compound & symmetry & theory & surface energy [J m⁻²] \\
\hline
Li$_7$MgCu$_4$Ge$_3$Si(110) surface & P$\bar{4}$3m & r2SCAN+rVV10 & 1.12 \\